Relaxed structures from a DFT study of RuSi (Pm-3m); in biaxial tension in (110)

They can include metastable forms, forms that only their symmetry keeps from distorting, and reference structures, such as a clean host or a free molecule. Many lattices were held, and may come from another functional.

The crystal (RuSi), relaxed in r2SCAN with its biaxial tensile strain held at 0.8% and its other strains free:
{"group": "Cmmm", "cell": {"a": 4.088, "b": 4.153, "c": 2.936}, "sites": [["Ru", "2a", 0, 0, 0], ["Si", "2c", 0, 0.5, 0.5]]}

The crystal (RuSi), relaxed in r2SCAN with its biaxial tensile strain held at 2% and its other strains free:
{"group": "Cmmm", "cell": {"a": 4.045, "b": 4.202, "c": 2.971}, "sites": [["Ru", "2a", 0, 0, 0], ["Si", "2c", 0, 0.5, 0.5]]}

The crystal (RuSi), relaxed in r2SCAN with its biaxial tensile strain held at 4% and its other strains free:
{"group": "Cmmm", "cell": {"a": 3.979, "b": 4.285, "c": 3.03}, "sites": [["Ru", "2a", 0, 0, 0], ["Si", "2c", 0, 0.5, 0.5]]}

The crystal (RuSi), relaxed in r2SCAN with its biaxial tensile strain held at 6% and its other strains free:
{"group": "Cmmm", "cell": {"a": 3.917, "b": 4.367, "c": 3.088}, "sites": [["Ru", "2a", 0, 0, 0], ["Si", "2c", 0, 0.5, 0.5]]}

The crystal (RuSi), relaxed in r2SCAN with its biaxial tensile strain held at 8% and its other strains free:
{"group": "Cmmm", "cell": {"a": 3.851, "b": 4.449, "c": 3.146}, "sites": [["Ru", "2a", 0, 0, 0], ["Si", "2c", 0, 0.5, 0.5]]}

The crystal (RuSi), relaxed in r2SCAN with its biaxial tensile strain held at 10% and its other strains free:
{"group": "Cmmm", "cell": {"a": 3.781, "b": 4.532, "c": 3.204}, "sites": [["Ru", "2a", 0, 0, 0], ["Si", "2c", 0, 0.5, 0.5]]}

The crystal (RuSi), relaxed in r2SCAN with its biaxial tensile strain held at 14% and its other strains free:
{"group": "Cmmm", "cell": {"a": 3.625, "b": 4.697, "c": 3.321}, "sites": [["Ru", "2a", 0, 0, 0], ["Si", "2c", 0, 0.5, 0.5]]}

The crystal (RuSi), relaxed in r2SCAN with its biaxial tensile strain held at 12% and its other strains free:
{"group": "Cmmm", "cell": {"a": 3.707, "b": 4.614, "c": 3.263}, "sites": [["Ru", "2a", 0, 0, 0], ["Si", "2c", 0, 0.5, 0.5]]}

The crystal (RuSi), relaxed in PBEsol with its biaxial tensile strain held at 0.8% and its other strains free:
{"group": "Cmmm", "cell": {"a": 4.085, "b": 4.15, "c": 2.934}, "sites": [["Ru", "2a", 0, 0, 0], ["Si", "2c", 0, 0.5, 0.5]]}

The crystal (RuSi), relaxed in PBEsol with its biaxial tensile strain held at 2% and its other strains free:
{"group": "Cmmm", "cell": {"a": 4.042, "b": 4.199, "c": 2.969}, "sites": [["Ru", "2a", 0, 0, 0], ["Si", "2c", 0, 0.5, 0.5]]}

The crystal (RuSi), relaxed in PBEsol with its biaxial tensile strain held at 4% and its other strains free:
{"group": "Cmmm", "cell": {"a": 3.976, "b": 4.281, "c": 3.027}, "sites": [["Ru", "2a", 0, 0, 0], ["Si", "2c", 0, 0.5, 0.5]]}

The crystal (RuSi), relaxed in PBEsol with its biaxial tensile strain held at 6% and its other strains free:
{"group": "Cmmm", "cell": {"a": 3.913, "b": 4.364, "c": 3.086}, "sites": [["Ru", "2a", 0, 0, 0], ["Si", "2c", 0, 0.5, 0.5]]}

The crystal (RuSi), relaxed in PBEsol with its biaxial tensile strain held at 8% and its other strains free:
{"group": "Cmmm", "cell": {"a": 3.845, "b": 4.446, "c": 3.144}, "sites": [["Ru", "2a", 0, 0, 0], ["Si", "2c", 0, 0.5, 0.5]]}

The crystal (RuSi), relaxed in PBEsol with its biaxial tensile strain held at 10% and its other strains free:
{"group": "Cmmm", "cell": {"a": 3.773, "b": 4.528, "c": 3.202}, "sites": [["Ru", "2a", 0, 0, 0], ["Si", "2c", 0, 0.5, 0.5]]}

The crystal (RuSi), relaxed in PBEsol with its biaxial tensile strain held at 14% and its other strains free:
{"group": "Cmmm", "cell": {"a": 3.611, "b": 4.693, "c": 3.318}, "sites": [["Ru", "2a", 0, 0, 0], ["Si", "2c", 0, 0.5, 0.5]]}

The crystal (RuSi), relaxed in PBEsol with its biaxial tensile strain held at 12% and its other strains free:
{"group": "Cmmm", "cell": {"a": 3.698, "b": 4.611, "c": 3.26}, "sites": [["Ru", "2a", 0, 0, 0], ["Si", "2c", 0, 0.5, 0.5]]}

The crystal (RuSi), relaxed in RPBE with its biaxial tensile strain held at 0.8% and its other strains free:
{"group": "Cmmm", "cell": {"a": 4.137, "b": 4.203, "c": 2.972}, "sites": [["Ru", "2a", 0, 0, 0], ["Si", "2c", 0, 0.5, 0.5]]}

The crystal (RuSi), relaxed in RPBE with its biaxial tensile strain held at 2% and its other strains free:
{"group": "Cmmm", "cell": {"a": 4.092, "b": 4.253, "c": 3.007}, "sites": [["Ru", "2a", 0, 0, 0], ["Si", "2c", 0, 0.5, 0.5]]}

The crystal (RuSi), relaxed in RPBE with its biaxial tensile strain held at 4% and its other strains free:
{"group": "Cmmm", "cell": {"a": 4.024, "b": 4.336, "c": 3.066}, "sites": [["Ru", "2a", 0, 0, 0], ["Si", "2c", 0, 0.5, 0.5]]}

The crystal (RuSi), relaxed in RPBE with its biaxial tensile strain held at 6% and its other strains free:
{"group": "Cmmm", "cell": {"a": 3.96, "b": 4.42, "c": 3.125}, "sites": [["Ru", "2a", 0, 0, 0], ["Si", "2c", 0, 0.5, 0.5]]}

The crystal (RuSi), relaxed in RPBE with its biaxial tensile strain held at 8% and its other strains free:
{"group": "Cmmm", "cell": {"a": 3.892, "b": 4.503, "c": 3.184}, "sites": [["Ru", "2a", 0, 0, 0], ["Si", "2c", 0, 0.5, 0.5]]}

The crystal (RuSi), relaxed in RPBE with its biaxial tensile strain held at 10% and its other strains free:
{"group": "Cmmm", "cell": {"a": 3.821, "b": 4.587, "c": 3.243}, "sites": [["Ru", "2a", 0, 0, 0], ["Si", "2c", 0, 0.5, 0.5]]}

The crystal (RuSi), relaxed in RPBE with its biaxial tensile strain held at 14% and its other strains free:
{"group": "Cmmm", "cell": {"a": 3.659, "b": 4.753, "c": 3.361}, "sites": [["Ru", "2a", 0, 0, 0], ["Si", "2c", 0, 0.5, 0.5]]}

The crystal (RuSi), relaxed in RPBE with its biaxial tensile strain held at 12% and its other strains free:
{"group": "Cmmm", "cell": {"a": 3.745, "b": 4.67, "c": 3.302}, "sites": [["Ru", "2a", 0, 0, 0], ["Si", "2c", 0, 0.5, 0.5]]}
